First-principles data

formula; space group; system; functional; remark; result
PtMn3; Pm-3m; -; MACE-MPA-0 (machine-learned potential); not the ground state; volume 13.5 Å³/atom
CrCl3; -; sheet, +1.5% biaxial strain in its plane; GGA-PBEsol; without LO-TO splitting; top optical phonon 375 cm-1
Ni3Mo2P; P63/mmc; under biaxial strain of -2.25% in the (10-10) plane; LDA; -; density of states within about 0.4 eV of the Fermi level 0.816 states/eV per atom
Ir3TiO8; Cmmm; uniaxial strain ∥ [001]: +2%; GGA-PBEsol; -; volume 10.7 Å³/atom